[RPBE//r2SCAN+rVV10] mixed H/F-terminated Ge(111), made from the one-H-per-top-Ge-atom surface by replacing 4.8 H per nm² with F, 1.25 nm² slab cell (remark: r2SCAN+rVV10 missed its lab check on level shifts): vacuum level shift relative to the unmodified surface, referenced to the electrostatic potential deep in the slab = 1.75 eV
[r2SCAN+rVV10] (0001) face of 4H-SiC with one H on each top Si atom, after adsorbing 12.2 H atoms per nm², 0.98 nm² slab cell (remark: a rebuilt layer, which a real surface needn't reach; on the hexagonally stacked one of this polytype's two terraces; this method missed its lab check on level shifts): vacuum level shift relative to the unmodified surface, referenced to the electrostatic potential deep in the slab = -0.57 eV
[RPBE//r2SCAN+rVV10] GaN(0001) with 75% of the surface Ga atoms terminated by NH2 and 25% by NH3, after adsorption of 1.0 HCl/nm², 1.05 nm² slab cell (remark: a rebuilt layer, which a real surface needn't reach; the polar slab has an unscreened field): vacuum level shift relative to the unmodified surface, referenced to the electrostatic potential deep in the slab = 0.66 eV
[RPBE//r2SCAN+rVV10] Br-substituted a-Al2O3 (initially bare, 5.4 O nm⁻² replaced, 2 Br for each), 1.11 nm² slab cell (remark: a rebuilt layer, which a real surface needn't reach; one patch of a glass that a learned potential made; the slab may be too thin): vacuum level shift relative to the unmodified surface, referenced to the electrostatic potential deep in the slab = 1.36 eV
[rev-vdW-DF2//r2SCAN+rVV10] SrO-terminated tetragonal SrTiO3(001), hydroxylated and reconstructed, with bridging OH (two Sr each) and lattice OH, plus 6.6 adsorbed HCl per nm², 1.21 nm² slab cell (remark: a rebuilt layer, which a real surface needn't reach): vacuum level shift relative to the unmodified surface, referenced to the electrostatic potential deep in the slab = 2.03 eV